{"formula": "rutile tin dioxide", "case": "In_Sn-N_O associate, lowest-energy configuration for each charge state", "xc": "HSE06", "remark": "the pair may not be bound; its two charges lie on unlike sites or axes; not checked against measurements", "transition level (+3/−1) above Ev [eV]": 1.48, "pressure derivative of the (+3/-1) level position above the valence-band maximum [meV/GPa]": -6, "pressure coefficient of the (+3/-1) transition level relative to the conduction band, as depth below the CBM [meV/GPa]": 61}
{"formula": "cubic indium oxide", "case": "Mo_In-Fᵢ associate, lowest-energy configuration for each charge state", "xc": "HSE06", "remark": "not checked against measurements", "donor level (+1/0) above Ev [eV]": 2.56, "pressure derivative of the (+1/0) level position above the valence-band maximum [meV/GPa]": 1, "pressure coefficient of the (+1/0) transition level relative to the conduction band, as depth below the CBM [meV/GPa]": 36}
{"formula": "alpha-gallium nitride", "case": "Ge_Ga-V_Ga associate, total magnetization (μB): 2 for q = 0, 1 for q = -1", "xc": "DD-r2SCAN", "acceptor level (0/−1) above Ev [eV]": 1.76, "acceptor level (0/−1) below Ec [eV]": 1.93}
{"formula": "alpha-alumina", "case": "C_O-Zn_Al associate, lowest-energy configuration for each charge state", "xc": "DD-r2SCAN", "remark": "not checked against measurements", "double donor level (+2/+1) above Ev [eV]": 4.15, "pressure derivative of the (+2/+1) level position above the valence-band maximum [meV/GPa]": -12, "pressure coefficient of the (+2/+1) transition level relative to the conduction band, as depth below the CBM [meV/GPa]": 63}
{"formula": "rhombohedral lanthanum aluminate", "case": "Nb_Al", "xc": "r2SCAN with HSE06 band edges", "remark": "less sure for a partly filled d or f shell; r2SCAN misplaces the host's 4f levels; the host's gap may be too narrow", "double donor level (+2/+1) above Ev [eV]": 4.02, "double donor level (+2/+1) below Ec [eV]": 1.30, "donor level (+1/0) above Ev [eV]": 4.51, "donor level (+1/0) below Ec [eV]": 0.81, "acceptor level (0/−1) above Ev [eV]": 4.94, "acceptor level (0/−1) below Ec [eV]": 0.38}
{"formula": "an extra Sb atom in amorphous Si3N4", "case": "mean over cells' lowest sites", "xc": "HSE06 on r2SCAN geometries", "remark": "not checked against measurements; a learned potential made the glass; charge or spin leaves the guest in some cells; the guest binds to a flaw of the glass in some cells", "donor level (+1/0) above Ev [eV]": 2.28}
{"formula": "orthorhombic antimony selenide", "sg": "Pnma", "case": "Bᵢ", "xc": "HSE06", "remark": "a lower state may be missing; this method missed its lab check", "transition level (+3/+1) above Ev [eV]": 0.52, "transition level (+3/+1) below Ec [eV]": 0.92, "transition level (+1/−1) above Ev [eV]": 1.29, "transition level (+1/−1) below Ec [eV]": 0.16}
{"formula": "an extra Cd atom in porous organosilicate glass (SiCOH) with two methyl groups to three Si", "case": "mean over cells' lowest sites", "xc": "HSE06 on r2SCAN geometries", "remark": "not checked against measurements; the glass is a bond-switching model", "double donor level (+2/+1) above Ev [eV]": 2.14, "donor level (+1/0) above Ev [eV]": 2.45}